Calculated properties

| Compound | System | Functional | Remark | Result |
|---|---|---|---|---|
| bare ruthenium(0001) | reaction Ru(C6H6)(chd) → C12H13Ru* + H* (by C-H scission; Ru(C6H6)(chd) = (benzene)(1,3-cyclohexadiene)ruthenium), 1.01 nm² surface unit cell | RPBE//r²SCAN+rVV10 | r2SCAN+rVV10 missed its lab check on barriers; crowded by its periodic images | E$_{TS}$ relative to the separated reactants 0.15 eV |
| amorphous SiO2 with 4.1 OH per nm² | reaction O-H* + HfCl4 → O-HfCl3* + HCl at a full inhibitor layer of benzotriazole (bound by benzotriazole + OH* → C6H4N3* + H2O; 2.1 per nm²), 1.45 nm² cell | ωB97M-V//r²SCAN+rVV10 | not checked against measurements; one patch of a glass that a learned potential made; the slab has a lower form | E$_{TS}$ relative to the separated reactants -0.27 eV; surface reaction barrier starting from the adsorbed state 0.95 eV; shift of the transition-state energy by the inhibitor, inhibited less uninhibited surface, each at its best site 0.44 eV; reaction energy before product desorption, relative to the separated reactants -0.41 eV; ΔE$_{rxn}$ (separated reactants → separated products) -0.27 eV |
| amorphous Si$_3$N$_4$ surface with 4.3 NH$_2$ nm⁻² and 4.3 NH nm⁻² | reaction N-H* + Hf(NMe2)4 → N-Hf(NMe2)3* + HNMe2 (Hf(NMe2)4 = tetrakis(dimethylamido)hafnium) at a full inhibitor layer of acetylacetone (enol) (bound by Hacac + NH2* → C5H7O2* + NH3; 3.4 per nm²), less one molecule per cell,, 1.16 nm² surface unit cell | ωB97M-V//r²SCAN+rVV10 | not checked against measurements; its edge-sharing tetrahedra may be unusually reactive; one patch of a glass that a learned potential made; the slab has a lower form | E$_{TS}$ relative to the separated reactants 1.04 eV; surface reaction barrier starting from the adsorbed state 2.15 eV; shift of the transition-state energy by the inhibitor, inhibited less uninhibited surface, each at its best site 2.03 eV; reaction energy before product desorption, relative to the separated reactants 0.42 eV; ΔE$_{rxn}$ (separated reactants → separated products) 0.37 eV |
| amorphous Al$_2$O$_3$ surface with an OH density of 7.2 nm⁻² | reaction O-H* + AlMe2(OiPr) → O-AlMe2* + iPrOH (AlMe2(OiPr) = isopropoxodimethylaluminium), 1.11 nm² surface unit cell | optB88-vdW//r²SCAN+rVV10 | r2SCAN+rVV10 missed its lab check on barriers; an unconfirmed saddle; one patch of a glass that a learned potential made; the slab has a lower form | E$_{TS}$ relative to the separated reactants -2.41 eV |